First-principles data

r²SCAN+rVV10 gives the band of the bend of SiH bonded to three Si (2 modes per cell) at the reacting site after the step SiHCl3(g) → SiCl3* + H* (at the two atoms of one dimer (bare Si and bare Si)) on silicon (001) (clean, 2x1 reconstruction) (2.4 nm² surface cell) (remark: the product may have lower forms) a harmonic wavenumber of the lowest mode in the band of 612 cm⁻¹ and a harmonic frequency ω of the band's highest-frequency mode of 617 cm⁻¹. r²SCAN+rVV10 predicts that the band of the C-C stretch of CH bonded to two C and Hf (mixed with the bend of CH bonded to two C and Hf; the 2nd highest in wavenumber of 3 such; 6 modes per cell) at the reacting site after the step N-H* + Hf(MeCp)2Me(OMe) → N-Hf(MeCp)2(OMe)* + CH4 on β-Si3N4(0001) surface terminated with 6.0 NH2 and 6.0 NH per nm² (1.5 nm² surface cell) (remark: such values missed their lab check in r2SCAN+rVV10; the product may have lower forms) has a harmonic wavenumber of the lowest mode in the band of 1384 cm⁻¹ and a harmonic frequency ω of the band's highest-frequency mode of 1434 cm⁻¹. r²SCAN+rVV10 gives the band of the rock of SiH3 bonded to Si (2 modes per cell) at the reacting site after the step Si2H6(g) → Si2H5* + H* (at two bonded surface atoms (bare Ge and bare Ge)) on otherwise H-terminated Ge(110) (1.4 nm² surface cell) (remark: the product may have lower forms) a harmonic wavenumber of the lowest mode in the band of 497 cm⁻¹ and a harmonic frequency ω of the band's highest-frequency mode of 511 cm⁻¹. r²SCAN+rVV10 predicts that the band of the umbrella of CH3 bonded to N (3 modes per cell) at the reacting site after the step O-H* + Hf(NEtMe)4 → O-Hf(NEtMe)3* + HNEtMe on α-cristobalite SiO2(101) surface with 4.9 single silanol groups per nm² (1.6 nm² surface cell) (remark: such values missed their lab check in r2SCAN+rVV10; the product may have lower forms) has a harmonic wavenumber of the lowest mode in the band of 1428 cm⁻¹ and a harmonic frequency ω of the band's highest-frequency mode of 1442 cm⁻¹. r²SCAN+rVV10 predicts that the band of the rock of NH2 bonded to Al (2 modes per cell) at the reacting site before the step N-H* + SiMe3(NMe2) → N-SiMe3* + HNMe2 on AlN(10-10) fully covered with Al–NH2 and N–H groups (one adsorbate per top-layer Al or N) (0.9 nm² surface cell) (remark: less sure, as it couples to atoms that were held) has a harmonic wavenumber of the lowest mode in the band of 729 cm⁻¹ and a harmonic frequency ω of the band's highest-frequency mode of 753 cm⁻¹. r²SCAN+rVV10 predicts that the band of the O-H stretch of hydrogen-bonded OH bonded to two Al (the 2nd highest in wavenumber of 4 such; 3 modes per cell) at the reacting site before the step O-H* + O-MoF5* → (O)2MoF4* + HF (earlier: MoF6 binds at O-H and loses F as HF) on (0001)-oriented α-Al2O3 with a hydroxylated surface (15.3 bridging OH sites/nm²) (1.4 nm² surface cell) (remark: such values missed their lab check in r2SCAN+rVV10) has a harmonic wavenumber of the lowest mode in the band of 3759 cm⁻¹, a harmonic frequency ω of the band's highest-frequency mode of 3782 cm⁻¹, a vibrational wavenumber (harmonic, probing field normal to the surface) of 3772 cm⁻¹ and a harmonic frequency ω as probed by a surface-parallel IR field of 3767 cm⁻¹. r²SCAN+rVV10 predicts that the band of the antisymmetric N-H stretch of NH2 bonded to Si (2 modes per cell) on a-Si2N2O surface (1.7 NH2 nm⁻², 3.4 OH nm⁻², 3.4 NH nm⁻²) (1.2 nm² surface cell) (remark: such values missed their lab check in r2SCAN+rVV10; one small patch, and a learned potential made the glass) has a harmonic wavenumber of the lowest mode in the band of 3597 cm⁻¹ and a harmonic frequency ω of the band's highest-frequency mode of 3613 cm⁻¹. r²SCAN+rVV10 gives the band of the O-H stretch of hydrogen-bonded OH bonded to two Hf (3 modes per cell) at the reacting site before the step O-H* + HfCl4 → O-HfCl3* + HCl on hydroxylated monoclinic HfO2(001), with 7.6 bridging OH per nm² (1.1 nm² cell) (remark: such values missed their lab check in r2SCAN+rVV10) a harmonic wavenumber of the lowest mode in the band of 3440 cm⁻¹ and a harmonic frequency ω of the band's highest-frequency mode of 3445 cm⁻¹.